C on O's site near the interface of amorphous HfO2 on amorphous InGaZnO4 (0.9 Å into the amorphous InGaZnO4 from interface 1) was studied in r2SCAN (remark: one site in one model; one charge is only metastable; the glass itself may hold the carrier; the same calculation in HSE06 missed its lab check), where its (-1/-2) charge transition level above the a-InGaZnO4 VBM equals 2.03 eV.
Within HISS, an O vacancy near the Al2O3-on-Ge(001) interface after N addition to the defect (0.4 Å into the amorphous Al2O3 from interface 1, the upper (001) face of Ge against Al2O3) (remark: one site in one model; includes a wider rearrangement of the stack; the carrier is trapped on other atoms nearby; its rebonding leaves an atom further out short of a bond; not checked against measurements) is found to have a N binding energy at fixed charge state q = -1 (free-atom reference, positive = bound) of 6.02 eV.
Ir migration by the vacancy mechanism in WC (P-6m2) (on C's site, paired with a vacancy of C) was studied in PBEsol on r²SCAN geometries (remark: the same calculation in r2SCAN missed its lab check), where its Q at fixed vacancy concentration equals 2.48 eV.
Within B3LYP-D4/C-PCM, the third intermediate in the aqueous cleavage of the Si-N bond of Si(NH2)(OH)2-NHSiH3 (a cluster model of silicon nitride) by HF with H3PO4 (3 further explicit waters, etchant at 1 mol/L, its parts already together, associative path; at this point: adduct) is found to have a Si–N distance to the leaving group of 1.978 Å, a d(Si–F) of the new bond of 1.701 Å and an angle subtended at the central atom by the added group and the leaving group of 87 °.
The reaction Si-N + HBr → Si-Br + H-N of one molecule with one Si-N bond in amorphous phase of Hf2Si2O5N2 (at the bond with the lowest transition state found) was studied in rev-vdW-DF2 on r²SCAN+rVV10 geometries (remark: barely checked against measurements; a learned potential made the glass; probably about 0.2 eV too low, to judge by coupled cluster on molecules; the search is unsure in glasses with a metal; the molecule may have easier ways to react; the attacked bond doesn't fully break; a higher saddle may lie on the way; includes the molecule's move from another atom, where it may react more easily), where its activation barrier ΔE‡ referenced to the molecule's most stable precursor state at the bond equals 0.38 eV.
The 11 O atoms (those within 4 Å of the defect) at an O vacancy (charge +2; the missing O was bonded to 2 In, 1 Ga and 1 Zn; nearest metals In at 2.3 Å, In at 2.6 Å, Zn at 2.7 Å, Ga at 2.7 Å and In at 3.4 Å) in In-Ga-Zn oxide (amorphous, 2:3:1 metal atomic ratio) was studied in r2SCAN (remark: not checked against measurements; a learned potential made the glass; without the cell's charged background, about 0.2 eV higher per unit of positive charge), where its mean O 1s binding energy shift in the initial-state approximation, relative to the same atoms without the defect equals 0.17 eV.
Within HSE06-D3(BJ)//r²SCAN+rVV10, the reaction OH* + H* → H2O(g) (recombinative desorption) at an adatom and the nearest rest atom (N-H and In-OH) on otherwise H-covered InN(0001)-2×2 with N adatoms (1.30 nm² cell) (remark: not checked against measurements) is found to have a pre-desorption reaction energy (to adsorbed products) of 2.43 eV.
Within harmonic transition-state theory on rev-vdW-DF2, the surface step AlH2(dmap)* → AlH2* + dmap* on the Ni(111) surface (dmap: 1-dimethylamino-2-propoxide) (remark: this method missed its lab check on barriers; only an estimate, as no saddle converged; a reactant or product has no intact minimum; further bonds break past the saddle) is found to have a log10 of the forward rate constant in s⁻¹ at 200 °C of -4.0, a log10 of the forward rate constant in s⁻¹ at 300 °C of -1.1, a log10 of the forward rate constant in s⁻¹ at 400 °C of 0.9 and a log10 of the reactive uptake coefficient per gas-surface collision at T = 300 °C of 0.0.
Within r²SCAN+rVV10, initially bare Cu2O(111), after adsorbing 14.5 HCl per nm² (1.24 nm² cell) (remark: a rebuilt layer, which a real surface needn't reach; from a provisional projection) is found to have an average ICOHP of the Cl-Cu bonds for added Cl coordinated to 2 Cu of -1.81 eV and a mean Cl-Cu bond order (ICOBI) for added Cl bonded to 2 Cu of 0.27.
An O atom (bonded to 3 In; 3.20 Å from the defect) at an O vacancy (charge 0; the missing O was bonded to 2 In and 2 Ga; nearest metals Ga at 1.7 Å, Ga at 1.8 Å, In at 2.0 Å, In at 2.4 Å and In at 3.5 Å) in In-Ga-Zn oxide (amorphous, 3:2:1 metal atomic ratio) was studied in r2SCAN (remark: not checked against measurements; a learned potential made the glass; includes a lasting rearrangement of the glass; with the core hole its sign may differ), where its initial-state O 1s core-level binding energy shift relative to the O average in the defect-free film equals -0.02 eV and its initial-state oxygen 1s core-electron binding energy minus that of the same atom without the defect equals 0.19 eV.
the reaction TiCpCl3* → TiCl3* + (Cp)* on Al-terminated γ-TiAl(110) precovered with 7.3 CH3 per nm² (1.37 nm² cell) was studied in harmonic transition-state theory on rev-vdW-DF2 (remark: this method missed its lab check on clean surfaces' barriers; the saddle has no imaginary mode on a rigid slab; the surface itself rearranges; the program warned about an electronic state; counts from the reactant's rearranged layer; a lower path may have been missed; DFT didn't follow the whole path; may be too fast, as any rise to the separated fragments isn't counted), where its log10(sr) at 300 °C, with sr the reactive sticking coefficient without blocking by the layer equals -10.0.
The Ca–Cl complex (CaZr–ClO) in monoclinic ZrO2 (in its lowest form at each charge) was studied in r2SCAN (remark: one charge would lose its carrier to a band; not checked against measurements), where its trap level Et − Ev (1-/2-) equals 4.26 eV, its dε(-1/-2)/dP, referenced to the VBM equals 22 meV/GPa and its pressure coefficient of the depth of the (-1/-2) charge transition level below the conduction band edge equals -21 meV/GPa.
Within r²SCAN + T-matrix and Boltzmann transport, Mo on Al's site in AlSb (F-43m) (charge +1, 2 unpaired electrons, no free-carrier scattering, 1e20 defects/cm³) (remark: this method missed its lab check on dopants that give free carriers; the defect's scattering is probably a little low; leaves out scattering by the defect's spin or reorientation) is found to have a lattice thermal conductivity at room temperature with a boundary scattering length of 20 nm of 4.62 W/mK, a lattice thermal conductivity at room temperature with a boundary scattering length of 100 nm of 9.88 W/mK and a lattice thermal conductivity at room temperature with a boundary scattering length of 1000 nm of 18.5 W/mK.
Within HSE06, the La–Nb complex (LaHf–NbHf) in monoclinic HfO2 (P2_1/c, no. 14) (charge -1, spin 1/2, about C1 symmetry, nucleus: Hf with 7 O at 2.05 to 2.23 Å, 3.38 Å from the atom with the most spin) is found to have a Voronoi atomic spin population ρ of 0.005 electrons and a Nd↑ − Nd↓ in the atom's PAW sphere of 0.005 electrons.
Within HSE06 on r²SCAN geometries, SiC (F-43m, no. 216) (in uniaxial strain normal to (111), lateral lattice held) (remark: on a coarse k-mesh that may miss the band edges) is found to have a band-gap energy at the highest point of the r2SCAN stress–strain curve of 2.36 eV.
Within HSE06//r²SCAN+rVV10, partially Br-exchanged GaN(10-10) (1.0 NH2 per nm² replaced by Br), originally with one NH2 on each top Ga and one H on each top N (0.99 nm² cell) is found to have a valence band maximum of the slab's upper half relative to vacuum of -6.33 eV and a lowest empty level of the top half of the slab, measured from vacuum of -2.57 eV.
The band of the Ge-Si stretch of SiH3 bonded to Ge (one mode per cell) at the reacting site after the step SiH4(g) → SiH3* + H* (at two bonded surface atoms (bare Ge and bare Ge)) on otherwise H-covered Si(110) (1.3 nm² cell) was studied in rev-vdW-DF2 (remark: the product may have lower forms), where its ω_harm equals 327 cm-1.
(CH3)2NNH2(a) → N(CH3)2(a) + NH2(a) on Ru(0001) precovered with 4.9 × 10¹⁴ C2H5/cm² (1.02 nm² cell) was studied in RPBE//rev-vdW-DF2 (remark: the layer has a lower arrangement that the search missed; the barrier may be too high, as the path starts above the reactants' lowest state; the search may have missed a lower arrangement of the layer; any barrier to entering the layer is left out), where its transition-state energy relative to the gas-phase reactant equals 1.61 eV.
The band of the skeletal bend at C bonded to Mo and O (mixed with the skeletal bend at Mo bonded to three Al and five C; the 3rd highest in wavenumber of 4 such; 2 modes per cell) at the reacting site after the step Mo(CO)6 → Mo(CO)5* + CO* on bare Al(111) (1.1 nm² cell) was studied in rev-vdW-DF2 (remark: not checked against measurements; the product may have lower forms), where its IR intensity per cell with the field normal to the surface equals 0.0 km/mol.
Within HSE06-D3(BJ)//r²SCAN+rVV10, the etch step Br2(g) → Br and Br, at the surface (Br2 breaking its Br-Br bond) on hexagonal La2O3(0001) with no adsorbates (1.20 nm² cell) is found to have a theoretical pre-reaction bandgap of the thin slab with surface states of 5.38 eV, an E_HOMO (slab, before reaction, vs. vacuum) of -6.45 eV, an energy of the lowest unoccupied state of the initial slab, referenced to vacuum of -1.07 eV and a theoretical electronic gap of the thin slab model with surface-bound products, counting surface states of 3.52 eV.
Within B3LYP-D4/C-PCM, the 1st TS for Ge-Si cleavage with OH⁻(aq) as the etching species and the Ge(SiH3)(OH)2-SiH3 cluster standing in for SiGe (2 further explicit waters, etchant at 1 mol/L, associative path; at this point: Ge-O forms and H transfer) is found to have a Ge–Si distance to the leaving group of 2.396 Å, a magnitude of the imaginary wavenumber of 836 cm-1, a d(Ge–O) of the forming bond of 2.968 Å and an entering group–reaction centre–leaving group angle of 73 °.
Within HSE06 on r²SCAN geometries, an O atom (bonded to 2 Ga and 1 Zn; 1.96 Å from the defect) at an O vacancy (charge +2; the missing O was bonded to 2 Ga and 1 Zn; nearest metals Ga at 2.0 Å, Ga at 2.1 Å, Zn at 2.5 Å, Ga at 3.3 Å and Ga at 3.4 Å) in a-GaZnO (Ga:Zn = 1:1) (remark: such values missed their lab check; a learned potential made the glass) is found to have a ¹⁷O C_Q of 6.71 MHz.
Within r2SCAN, the 36 In atoms in a-InZnO (In:Zn = 1:1) (defect-free, quenched sample 5) (remark: not checked against measurements; a learned potential made the glass) is found to have a mean initial-state In 1s BE shift of the 16 atoms with 5 O nearest neighbors (vs. the overall In mean) of 0.01 eV and a mean initial-state In 1s BE shift of the 19 atoms with 6 O nearest neighbors (vs. the overall In mean) of -0.03 eV.
Within rev-vdW-DF2//r²SCAN+rVV10, the removal of one surface atom as H2O(g) on initially bare anatase TiO2(001), after adsorbing 1.6 HBr per nm² (1.28 nm² cell) (remark: not checked against measurements; a rebuilt layer, which a real surface needn't reach; an upper bound; the starting surface has a lower form) is found to have a ΔE_rem (minimum over sites found, any ligands supplied by the surface) of 1.47 eV.
A Zn atom (bonded to 4 O; 3.71 Å from the defect) at an O vacancy (charge +2; the missing O was bonded to 1 In and 3 Zn; nearest metals Zn at 2.2 Å, In at 2.3 Å, Zn at 2.3 Å, Zn at 2.9 Å and Zn at 3.7 Å) in In-Ga-Zn oxide (amorphous, 5:1:6 metal atomic ratio) was studied in r2SCAN (remark: such values missed their lab check; a learned potential made the glass; includes a lasting rearrangement of the glass), where its C_Q (e²qQ/h) of ⁶⁷Zn equals -21.1 MHz and its η (EFG) equals 0.62.
Within HSE06, Si on Hf's site next to a vacancy of O in HfZrO4 (Pc) (on the O site with 2 Hf + 1 Zr neighbours at a mean 2.11 Å, net spin 1 μB at charge +1 and 0 μB at charge 0, in a metastable form at charge +1) (remark: it has rearranged away from the named sites; one charge is never the lowest (negative U)) is found to have a trap level Et − Ev (1+/0) of 2.72 eV and a trap depth Ec − Et (1+/0) of 2.89 eV.
Ir(hfac)(CO)2 adsorbed on Ir(111) precovered with 11.2 Al per nm² (1.61 nm² cell, hfac: hexafluoroacetylacetonate) was studied in rev-vdW-DF2 (remark: this method missed its lab check on clean surfaces; the surface itself rearranges; it may split as it lands; the search may have missed a lower arrangement of the layer; it binds differently on the clean surface), where its change in adsorption energy relative to the clean surface (positive = weaker binding) equals -2.89 eV.
Within rev-vdW-DF2, OH* on Al/Co-terminated CoAl(110) precovered with 13.2 O*/nm² (0.91 nm² cell) (remark: this method missed its lab check on clean surfaces; the surface itself rearranges; the layer rearranges into a higher form than its reference, and a lower one may exist; an adsorbed state may be short-lived; may include a further rebuilding of the surface) is found to have a formation energy referenced to gas-phase H2O and H2 of -1.74 eV and a change in adsorption energy relative to the clean surface (positive = weaker binding) of -0.87 eV.
interstitial H near the interface of SiO2 on the polar faces of 4H-SiC (model 3) (2.0 Å into the amorphous SiO2 from interface 2, the C face, (000-1), of 4H-SiC against SiO2, bonded to 1 C at charge +1, bonded to 1 C at charge -1, Fermi level at the VBM of 4H-SiC, against H2 molecules) was studied in r2SCAN (remark: one site in one model; its depth differs with its charge; not checked against measurements), where its E^f (q = +1) equals -0.20 eV.
Zn at the Ir(111)/TiN(111) coincidence interface with Ti-terminated TiN (one solute atom per 1.02 nm², matched at 16:13 surface cells, rotated by 13.9°, TiN strained by 0.8% and 0.8%) was studied in RPBE (remark: not checked against measurements; an idealized interface, with no sites tried inside the TiN), where its energy change on moving the solute from a substitutional site in bulk Ir to the most stable segregation site equals -0.19 eV.
the reaction SiH3N(CH3)2* → SiH2N(CH3)2* + H* on Ni-terminated δ-Ni2Si(100) (axes b < a < c) precovered with 13.4 Si per nm² (1.05 nm² cell) was studied in harmonic transition-state theory on r²SCAN+rVV10//rev-vdW-DF2 (remark: the same calculation in rev-vdW-DF2 missed its lab check on clean surfaces' barriers; the surface itself rearranges; may be too fast, as any rise to the separated fragments isn't counted), where its log10 of the forward rate constant in s⁻¹ at 200 °C equals 7.6, its log10 of the forward rate constant in s⁻¹ at 300 °C equals 8.4, its log10 of the forward rate constant in s⁻¹ at 400 °C equals 9.0 and its log10 of the reactive uptake coefficient per gas-surface collision at T = 300 °C equals -0.1.
Within HSE06, a regular Ge-Ge bond + H near the GeO2/Ge(001) interface (model 2) (0.0 Å into the Ge from interface 1) (remark: one site in one model; a metastable level; this method missed its lab check) is found to have a (0/-1) charge transition level above the Ge VBM of 0.13 eV.